We ran WC on TaNbMo2 (Pmmm) (-2% biaxial strain in the (010) plane) and found that its computed VBM–CBM gap is 0.00 eV.